Hf$_{2}$CrRh in P4/mmm, no. 123 / r²SCAN / lattice constant a 3.218 Å / lattice constant c 6.525 Å
cobalt (Co), thin (0001)-oriented layer, ~10 Å thick, outermost Co replaced by Fe / GGA-PBEsol / net moment 1.9 μB per atom
Cu3Al in P63/mmc, (0001) surface, 8.4 Å film / WC (remark: doubtful: it includes the strain energy of another functional's geometry) / surface energy 1.5 J/m²
tungsten dinitride (WN$_{2}$) in P6$_{4}$22, no. 181 / r²SCAN / lattice constant a 5.808 Å / lattice constant c 6.393 Å / density 5.652 g/cm³ / mean distance to the nearest neighbour 1.843 Å / shortest distance between two atoms 1.843 Å [experimental value: WN2 (phase not stated): density 7.7 g/cm³ (298 K)]
ordered Mg$_{0.25}$Hg$_{0.25}$Zn$_{0.5}$S in I$\bar{4}$2m, no. 121, copper replacing mercury (CuHg), 1 of 4 replaced / r²SCAN+rVV10 (remark: doubtful: the moment doesn't fit the electron count, so bands are partly filled on this k-mesh) / computed widest gap near the Fermi level 1.861 eV / computed gap between filled and empty levels 0.000 eV
Hf3Ta3Zr2V in R3 / vdW-DF2 (remark: doubtful: it includes the strain energy of another functional's geometry) / energy of formation 0.2 eV per atom
YZnNiGe$_{2}$ in I$\bar{4}$m2, no. 119, hafnium replacing yttrium (HfY), 1 of 5 replaced / GGA-PBEsol / substitution energy 1.7 eV
BeZn7Te8 in Amm2 / r²SCAN+SOC / energy of formation -0.5 eV per atom
wurtzite-derived zinc silicon nitride, indium replacing silicon (InSi), 1 of 8 replaced / HSE (remark: doubtful: the cell isn't fully relaxed) / substitution energy 6.6 eV
Ca2YGa6 in P6/mmm, (10-10) surface, 12.7 Å film / DFT-LDA / work function 4.3 eV
Li$_{8}$TeSe$_{3}$O$_{16}$ in P2, no. 3 / GW (G0W0@r²SCAN) / computed band gap 4.8 eV
(100) Sc$_{2}$V$_{3}$O$_{8}$ surface in C2/m, no. 12, film thickness 9.9 Å / r²SCAN+rVV10 / largest spin moment on one atom 1.340 μB
(010) ordered In$_{1.5}$Ga$_{0.5}$NAs surface in Cm, no. 8, film thickness 3.8 Å / HISS (remark: doubtful: it includes the strain energy of another functional's geometry) / surface energy 0.4 J/m²
RaB$_{2}$SnO$_{6}$ in R$\bar{3}$, no. 148 / HSE / computed widest gap near the Fermi level 5.496 eV / computed gap between filled and empty levels 5.496 eV
TaMoAs$_{2}$ in P$\bar{3}$m1, no. 164 / r²SCAN+SOC / density of states within about 0.2 eV of the Fermi level 0.421 states/eV per atom / mean Fermi velocity 4.440 10⁵ m/s
Ti$_{10}$PdSb$_{5}$ in C2, no. 5, neutral antisite titanium on the antimony sublattice (TiSb) (next to 10 Ti), 32 atoms/cell / r²SCAN / density of states within about 0.4 eV of the Fermi level 0.925 states/eV per atom